{"compound": "RhHf4N2", "space_group": "Cmcm", "method": "r²SCAN", "interband ε2 (0.5 eV)": 64, "interband ε2 (0.75 eV)": 42, "interband ε2 (1 eV)": 27, "interband ε2 (1.25 eV)": 22, "interband ε2 (1.5 eV)": 21, "interband ε2 (2 eV)": 13}
{"compound": "IrFe2W", "space_group": "P4/mmm", "method": "r²SCAN", "interband ε2 (0.5 eV)": 45, "interband ε2 (0.75 eV)": 50, "interband ε2 (1 eV)": 51, "interband ε2 (1.25 eV)": 44, "interband ε2 (1.5 eV)": 44, "interband ε2 (2 eV)": 37}
{"compound": "PaLiAsO", "space_group": "P4/nmm", "method": "r²SCAN", "interband ε2 (0.5 eV)": 29, "interband ε2 (0.75 eV)": 12, "interband ε2 (1 eV)": 6.2, "interband ε2 (1.25 eV)": 5.7, "interband ε2 (1.5 eV)": 5.8, "interband ε2 (2 eV)": 4.9}
{"compound": "LuPtGe", "space_group": "Pnma", "method": "r²SCAN", "interband ε2 (3 eV)": 11, "interband ε2 (5 eV)": 9.2}